Relaxed structures from a DFT study of AlH(CH3)2 adsorbed on Al/Sc-terminated Al3Sc(111) precovered with 5.2 I per nm²

They can include metastable forms and reference structures, such as a clean host or a free molecule. Learned potentials proposed many of the starting structures, and made any amorphous part.

A slab (Al49C2H7I6Sc16), relaxed in rev-vdW-DF2 with the first 32 atoms held:
80
Lattice="11.5808 0 0 -5.7904 10.0292 0 0 0 27.5" pbc="T T F"
Sc 0 0 6
Al 2.895 0 6
Sc 5.79 0 6
Al 8.686 0 6
Al -1.448 2.507 6
Al 1.448 2.507 6
Al 4.343 2.507 6
Al 7.238 2.507 6
Sc -2.895 5.015 6
Al 0 5.015 6
Sc 2.895 5.015 6
Al 5.79 5.015 6
Al -4.343 7.522 6
Al -1.448 7.522 6
Al 1.448 7.522 6
Al 4.343 7.522 6
Al 1.448 0.836 8.364
Al 4.343 0.836 8.364
Al 7.238 0.836 8.364
Al 10.133 0.836 8.364
Sc 0 3.343 8.364
Al 2.895 3.343 8.364
Sc 5.79 3.343 8.364
Al 8.686 3.343 8.364
Al -1.448 5.85 8.364
Al 1.448 5.85 8.364
Al 4.343 5.85 8.364
Al 7.238 5.85 8.364
Sc -2.895 8.358 8.364
Al 0 8.358 8.364
Sc 2.895 8.358 8.364
Al 5.79 8.358 8.364
Al -1.477 4.175 10.719
Al 1.472 4.173 10.665
Al 4.356 4.196 10.716
Al -2.879 6.706 10.742
Al 2.885 6.704 10.713
Al -4.326 9.197 10.717
Al 4.378 9.189 10.705
Sc 8.68 1.637 10.762
Al 0.004 1.702 10.809
Sc 2.909 1.678 10.777
Al 5.789 1.684 10.762
Al 7.245 4.181 10.771
Sc 0.001 6.651 10.777
Sc 5.808 6.698 10.786
Al -1.44 9.192 10.788
Al 1.415 9.196 10.771
Al -0.026 4.868 13.036
Sc 2.843 5.046 13.03
Al 10.064 2.524 13.121
Al 1.481 2.578 13.119
Al 7.19 2.601 13.075
Al 4.281 7.519 13.097
Al 2.915 9.901 13.089
Al -2.926 9.979 13.098
Sc 5.801 10.008 13.133
Al 4.359 2.656 13.207
Sc -2.868 5.031 13.214
Al 5.715 5.009 13.165
Al -4.234 7.545 13.151
Al -1.468 7.613 13.154
Al 1.394 7.566 13.159
Sc 5.788 0.062 13.266
H -1.294 5.304 14.603
I 4.014 1.065 15.546
I 0.002 1.834 15.457
I 5.684 8.119 15.511
I 7.703 0.383 15.585
I 1.848 6.077 15.597
I 7.427 4.596 15.956
H -2.615 8.027 16.127
Al -1.656 5.611 16.346
H -0.889 8.071 16.567
C -1.835 7.529 16.723
H -1.428 3.412 17.734
H 0.145 4.25 17.669
C -0.943 4.398 17.722
H -2.107 7.64 17.787
H -1.164 4.887 18.687

A slab (Al49C2H7I6Sc16), relaxed in rev-vdW-DF2 with the first 32 atoms held:
80
Lattice="11.5808 0 0 -5.7904 10.0292 0 0 0 27.5" pbc="T T F"
Sc 0 0 6
Al 2.895 0 6
Sc 5.79 0 6
Al 8.686 0 6
Al -1.448 2.507 6
Al 1.448 2.507 6
Al 4.343 2.507 6
Al 7.238 2.507 6
Sc -2.895 5.015 6
Al 0 5.015 6
Sc 2.895 5.015 6
Al 5.79 5.015 6
Al -4.343 7.522 6
Al -1.448 7.522 6
Al 1.448 7.522 6
Al 4.343 7.522 6
Al 1.448 0.836 8.364
Al 4.343 0.836 8.364
Al 7.238 0.836 8.364
Al 10.133 0.836 8.364
Sc 0 3.343 8.364
Al 2.895 3.343 8.364
Sc 5.79 3.343 8.364
Al 8.686 3.343 8.364
Al -1.448 5.85 8.364
Al 1.448 5.85 8.364
Al 4.343 5.85 8.364
Al 7.238 5.85 8.364
Sc -2.895 8.358 8.364
Al 0 8.358 8.364
Sc 2.895 8.358 8.364
Al 5.79 8.358 8.364
Al 0.001 1.682 10.716
Al 5.78 1.667 10.691
Al -2.891 6.626 10.721
Al 2.883 6.657 10.748
Sc 5.791 6.73 10.723
Al -4.339 9.203 10.699
Al 1.425 9.223 10.724
Al 4.33 9.198 10.704
Sc 2.91 1.678 10.784
Sc 8.669 1.688 10.797
Al -1.443 4.159 10.761
Al 1.427 4.153 10.789
Al 4.354 4.202 10.804
Al 7.202 4.193 10.801
Sc 0.008 6.676 10.757
Al -1.46 9.178 10.807
Sc 5.79 9.988 13.032
Al -1.324 2.477 13.14
Al 4.436 2.567 13.124
Al 7.121 2.584 13.108
Al -0.07 4.931 13.115
Al -4.252 7.522 13.059
Al -1.485 7.49 13.094
Al 4.274 7.514 13.092
Al 1.485 7.6 13.064
Al -2.967 10.009 13.113
Al 2.93 10.001 13.099
Sc 5.804 0.039 13.176
Al 1.374 2.435 13.189
Al 5.735 5.084 13.161
Sc 2.845 5.025 13.261
Sc 8.666 4.971 13.291
H 8.171 3.279 14.494
I 2.97 3.087 15.53
I 1.403 6.402 15.543
I 5.689 8.472 15.502
I -1.732 9.466 15.521
I 7.694 0.279 15.614
I -2.684 5.869 16.087
H -0.914 2.074 16.177
Al 8.343 3.244 16.351
H 5.897 3.991 16.56
C 10.06 2.512 16.987
C 6.569 3.385 17.189
H 6.08 2.419 17.381
H -0.917 3.302 17.462
H 9.887 1.714 17.728
H 6.675 3.915 18.15

A slab (Al49C2H7I6Sc16), relaxed in rev-vdW-DF2 with the first 32 atoms held:
80
Lattice="11.5808 0 0 -5.7904 10.0292 0 0 0 27.5" pbc="T T F"
Sc 0 0 6
Al 2.895 0 6
Sc 5.79 0 6
Al 8.686 0 6
Al -1.448 2.507 6
Al 1.448 2.507 6
Al 4.343 2.507 6
Al 7.238 2.507 6
Sc -2.895 5.015 6
Al 0 5.015 6
Sc 2.895 5.015 6
Al 5.79 5.015 6
Al -4.343 7.522 6
Al -1.448 7.522 6
Al 1.448 7.522 6
Al 4.343 7.522 6
Al 1.448 0.836 8.364
Al 4.343 0.836 8.364
Al 7.238 0.836 8.364
Al 10.133 0.836 8.364
Sc 0 3.343 8.364
Al 2.895 3.343 8.364
Sc 5.79 3.343 8.364
Al 8.686 3.343 8.364
Al -1.448 5.85 8.364
Al 1.448 5.85 8.364
Al 4.343 5.85 8.364
Al 7.238 5.85 8.364
Sc -2.895 8.358 8.364
Al 0 8.358 8.364
Sc 2.895 8.358 8.364
Al 5.79 8.358 8.364
Al -0.005 1.692 10.748
Al -1.458 4.184 10.704
Al 4.296 4.179 10.704
Al 7.253 4.171 10.683
Al -2.907 6.717 10.74
Sc -0.014 6.718 10.713
Al -1.428 9.215 10.72
Al 1.423 9.218 10.692
Sc 2.88 1.658 10.791
Al 5.788 1.711 10.832
Sc 8.695 1.653 10.785
Al 1.401 4.178 10.805
Al 2.895 6.694 10.766
Sc 5.797 6.661 10.783
Al -4.372 9.212 10.763
Al 4.374 9.2 10.769
Al 5.797 4.843 13.004
Al -0.055 5.019 13.114
Sc 2.881 5.03 13.149
Sc 8.675 5.029 13.052
Al -1.46 7.515 13.072
Al 1.514 7.551 13.053
Al -2.862 9.929 13.096
Al 2.895 9.918 13.093
Sc 0.03 0.064 13.247
Al -1.399 2.625 13.176
Al 1.423 2.618 13.186
Al 4.305 2.56 13.178
Al 7.318 2.562 13.155
Al -4.351 7.586 13.187
Al 4.403 7.585 13.184
Sc 0.021 10.01 13.174
H 1.291 5.89 13.985
I 5.988 1.84 15.512
I -0.087 8.096 15.527
I 9.736 0.56 15.567
I 7.878 6.092 15.596
I 3.922 6.323 15.594
I 1.925 0.365 15.743
Al 1.879 3.255 15.927
H -0.776 3.567 15.933
C 0.09 3.801 16.567
H 0.114 4.898 16.704
H 4.262 3.599 17.09
C 3.221 3.41 17.375
H -0.081 3.351 17.56
H 3.194 2.491 17.984
H 2.889 4.242 18.018

A slab (Al49C2H7I6Sc16), relaxed in rev-vdW-DF2 with the first 32 atoms held:
80
Lattice="11.5808 0 0 -5.7904 10.0292 0 0 0 27.5" pbc="T T F"
Sc 0 0 6
Al 2.895 0 6
Sc 5.79 0 6
Al 8.686 0 6
Al -1.448 2.507 6
Al 1.448 2.507 6
Al 4.343 2.507 6
Al 7.238 2.507 6
Sc -2.895 5.015 6
Al 0 5.015 6
Sc 2.895 5.015 6
Al 5.79 5.015 6
Al -4.343 7.522 6
Al -1.448 7.522 6
Al 1.448 7.522 6
Al 4.343 7.522 6
Al 1.448 0.836 8.364
Al 4.343 0.836 8.364
Al 7.238 0.836 8.364
Al 10.133 0.836 8.364
Sc 0 3.343 8.364
Al 2.895 3.343 8.364
Sc 5.79 3.343 8.364
Al 8.686 3.343 8.364
Al -1.448 5.85 8.364
Al 1.448 5.85 8.364
Al 4.343 5.85 8.364
Al 7.238 5.85 8.364
Sc -2.895 8.358 8.364
Al 0 8.358 8.364
Sc 2.895 8.358 8.364
Al 5.79 8.358 8.364
Al -1.479 4.175 10.717
Al 1.47 4.174 10.666
Al 4.354 4.196 10.715
Al -2.879 6.707 10.742
Al 2.885 6.704 10.713
Al -4.327 9.197 10.718
Al 4.378 9.189 10.706
Sc 8.68 1.638 10.761
Al 0.004 1.702 10.81
Sc 2.908 1.678 10.777
Al 5.789 1.683 10.761
Al 7.244 4.181 10.771
Sc 0 6.651 10.777
Sc 5.807 6.697 10.787
Al -1.441 9.192 10.788
Al 1.415 9.195 10.771
Al -0.028 4.868 13.034
Sc 2.842 5.046 13.03
Al 10.063 2.526 13.124
Al 1.481 2.578 13.118
Al 7.19 2.599 13.074
Al 4.278 7.518 13.1
Al 2.915 9.903 13.089
Al -2.926 9.978 13.099
Sc 5.8 10.009 13.134
Al 4.358 2.655 13.206
Sc -2.871 5.031 13.212
Al 5.713 5.009 13.166
Al -4.234 7.547 13.151
Al -1.468 7.611 13.156
Al 1.395 7.566 13.16
Sc 5.788 0.061 13.267
H -1.32 5.306 14.614
I 4.016 1.058 15.546
I 0.017 1.838 15.457
I 5.669 8.124 15.512
I 7.707 0.385 15.585
I 1.826 6.06 15.598
I 7.383 4.596 15.942
H -2.638 8.029 16.137
Al -1.696 5.606 16.349
H -0.919 8.059 16.602
C -1.871 7.521 16.739
H -1.467 3.383 17.699
H 0.085 4.261 17.709
C -1.008 4.38 17.725
H -2.158 7.626 17.801
H -1.276 4.842 18.691

A slab (Al49C2H7I6Sc16), relaxed in rev-vdW-DF2 with the first 32 atoms held:
80
Lattice="11.5808 0 0 -5.7904 10.0292 0 0 0 27.5" pbc="T T F"
Sc 0 0 6
Al 2.895 0 6
Sc 5.79 0 6
Al 8.686 0 6
Al -1.448 2.507 6
Al 1.448 2.507 6
Al 4.343 2.507 6
Al 7.238 2.507 6
Sc -2.895 5.015 6
Al 0 5.015 6
Sc 2.895 5.015 6
Al 5.79 5.015 6
Al -4.343 7.522 6
Al -1.448 7.522 6
Al 1.448 7.522 6
Al 4.343 7.522 6
Al 1.448 0.836 8.364
Al 4.343 0.836 8.364
Al 7.238 0.836 8.364
Al 10.133 0.836 8.364
Sc 0 3.343 8.364
Al 2.895 3.343 8.364
Sc 5.79 3.343 8.364
Al 8.686 3.343 8.364
Al -1.448 5.85 8.364
Al 1.448 5.85 8.364
Al 4.343 5.85 8.364
Al 7.238 5.85 8.364
Sc -2.895 8.358 8.364
Al 0 8.358 8.364
Sc 2.895 8.358 8.364
Al 5.79 8.358 8.364
Al -1.462 4.193 10.683
Al 4.314 4.205 10.7
Al 7.229 4.201 10.691
Al -2.885 6.706 10.7
Al 2.884 6.679 10.707
Al -1.442 9.196 10.744
Al 1.443 9.212 10.72
Al -0.01 1.658 10.782
Sc 2.897 1.663 10.761
Al 5.79 1.7 10.805
Sc 8.685 1.688 10.78
Al 1.4 4.162 10.784
Sc 0.001 6.707 10.788
Sc 5.799 6.705 10.766
Al -4.356 9.212 10.796
Al 4.341 9.198 10.82
Al 5.787 4.961 13.026
Al 1.434 2.538 13.073
Al 4.35 2.585 13.098
Al 7.244 2.588 13.103
Sc -2.893 5.029 13.085
Al -0.052 4.983 13.116
Al -4.251 7.527 13.124
Al 4.272 7.487 13.139
Al 1.559 7.564 13.138
Al -2.866 9.972 13.123
Al 2.867 9.979 13.091
Al -1.396 2.599 13.153
Sc 2.846 5.001 13.172
Al -1.494 7.514 13.161
Sc 0.015 10.02 13.167
Sc 0.019 0.001 13.392
H 1.22 5.522 14.259
H 4.068 5.242 15.146
I 9.72 1.076 15.528
I 5.857 1.884 15.482
Al 1.634 3.818 15.45
I 5.674 7.829 15.528
I -0.016 8.107 15.563
I 2.055 0.841 15.785
C 3.308 4.838 15.847
I 8.485 5.078 15.841
H 3.889 4.141 16.477
H 2.985 5.688 16.471
H -0.55 3.394 16.849
C 0.384 3.957 16.951
H 0.127 5.018 17.103
H 0.906 3.601 17.855

A slab (Al49C2H7I6Sc16), relaxed in rev-vdW-DF2 with the first 32 atoms held:
80
Lattice="11.5808 0 0 -5.7904 10.0292 0 0 0 27.5" pbc="T T F"
Sc 0 0 6
Al 2.895 0 6
Sc 5.79 0 6
Al 8.686 0 6
Al -1.448 2.507 6
Al 1.448 2.507 6
Al 4.343 2.507 6
Al 7.238 2.507 6
Sc -2.895 5.015 6
Al 0 5.015 6
Sc 2.895 5.015 6
Al 5.79 5.015 6
Al -4.343 7.522 6
Al -1.448 7.522 6
Al 1.448 7.522 6
Al 4.343 7.522 6
Al 1.448 0.836 8.364
Al 4.343 0.836 8.364
Al 7.238 0.836 8.364
Al 10.133 0.836 8.364
Sc 0 3.343 8.364
Al 2.895 3.343 8.364
Sc 5.79 3.343 8.364
Al 8.686 3.343 8.364
Al -1.448 5.85 8.364
Al 1.448 5.85 8.364
Al 4.343 5.85 8.364
Al 7.238 5.85 8.364
Sc -2.895 8.358 8.364
Al 0 8.358 8.364
Sc 2.895 8.358 8.364
Al 5.79 8.358 8.364
Sc 8.666 1.646 10.739
Al -0.021 1.684 10.726
Al 5.785 1.689 10.721
Al 1.457 4.177 10.713
Al 4.321 4.186 10.717
Al -4.322 9.197 10.738
Al -1.469 9.187 10.746
Al 1.432 9.185 10.71
Al 4.368 9.198 10.686
Sc 2.884 1.682 10.781
Al -1.462 4.168 10.796
Al 7.257 4.201 10.762
Al -2.892 6.708 10.781
Sc -0.006 6.672 10.767
Al 2.893 6.712 10.819
Sc 5.793 6.684 10.804
Sc -0.001 0.011 13.129
Sc 5.805 0.035 13.064
Al -1.453 2.516 13.113
Al 1.359 2.506 13.136
Al 4.402 2.513 13.127
Al 7.242 2.571 13.132
Al 0.023 4.905 13.088
Al 5.764 4.912 13.114
Al 1.394 7.586 13.136
Al 4.344 7.589 13.142
Al 2.926 9.931 13.053
Sc 2.888 4.994 13.162
Al -4.293 7.625 13.165
Al -1.455 7.652 13.172
Al -2.88 10.017 13.2
Sc -2.886 5.049 13.264
I 7.156 0.904 15.499
I 2.892 3.072 15.528
I 6.814 5.774 15.534
I 2.834 6.878 15.494
I -1.02 5.488 15.558
I 11.348 0.147 15.94
H -2.511 8.401 15.944
H 3.702 0.058 16.344
C -2.39 9.117 16.774
H -1.537 8.756 17.378
Al -4.025 9.247 17.885
H 6.796 7.862 18.199
H 1.888 1.689 18.678
C 1.582 0.732 19.131
H 0.553 0.852 19.502
H 2.225 0.575 20.015

A slab (Al48I6Sc16), relaxed in rev-vdW-DF2 with the first 32 atoms held:
70
Lattice="11.5808 0 0 -5.7904 10.0292 0 0 0 27.5" pbc="T T F"
Sc 0 0 6
Al 2.895 0 6
Sc 5.79 0 6
Al 8.686 0 6
Al -1.448 2.507 6
Al 1.448 2.507 6
Al 4.343 2.507 6
Al 7.238 2.507 6
Sc -2.895 5.015 6
Al 0 5.015 6
Sc 2.895 5.015 6
Al 5.79 5.015 6
Al -4.343 7.522 6
Al -1.448 7.522 6
Al 1.448 7.522 6
Al 4.343 7.522 6
Al 1.448 0.836 8.364
Al 4.343 0.836 8.364
Al 7.238 0.836 8.364
Al 10.133 0.836 8.364
Sc 0 3.343 8.364
Al 2.895 3.343 8.364
Sc 5.79 3.343 8.364
Al 8.686 3.343 8.364
Al -1.448 5.85 8.364
Al 1.448 5.85 8.364
Al 4.343 5.85 8.364
Al 7.238 5.85 8.364
Sc -2.895 8.358 8.364
Al 0 8.358 8.364
Sc 2.895 8.358 8.364
Al 5.79 8.358 8.364
Al 5.782 1.656 10.733
Al -1.468 4.184 10.675
Al 1.445 4.169 10.699
Al 4.336 4.184 10.719
Al -2.866 6.703 10.715
Sc 0.023 6.662 10.738
Al 2.902 6.696 10.71
Al -4.348 9.197 10.716
Al 4.37 9.189 10.721
Al 0.008 1.689 10.809
Sc 2.906 1.664 10.775
Sc 8.687 1.668 10.817
Al 7.192 4.162 10.767
Sc 5.816 6.689 10.803
Al -1.443 9.167 10.809
Al 1.431 9.205 10.77
Sc 2.84 5.044 13.031
Al -1.441 2.598 13.135
Al 1.478 2.579 13.122
Al 7.135 2.551 13.072
Al -0.076 4.955 13.116
Sc 8.663 5.023 13.052
Al 4.266 7.51 13.143
Al -4.217 7.561 13.123
Al 1.433 7.569 13.111
Al 2.92 9.919 13.119
Al -2.917 9.962 13.098
Al 4.348 2.634 13.188
Al 5.661 5.029 13.21
Al -1.441 7.493 13.193
Sc -5.785 10.024 13.162
Sc 5.787 0.025 13.266
I -0.031 1.872 15.517
I 1.497 5.837 15.527
I 5.785 8.126 15.521
I 7.692 0.293 15.61
I 3.931 0.695 15.567
I 7.408 4.482 15.57
